Within DFT-PBE, TiBrCl (P4/nmm) (remark: doubtful) is found to have an electron band mass of 1.14 m0.